Computed values

[r2SCAN+rVV10] Ca,Mo:HfO2, orthorhombic Pbcn, 3.12% Ca + 3.12% Mo on cation sites, zero stress, one Hf30CaMoO64 special quasirandom structure (SQS): mean net Bader charge of Ca = 1.59 e, mean net Bader charge of Hf = 2.73 e, mean net Bader charge of Mo = 2.90 e, mean net Bader charge of O = -1.35 e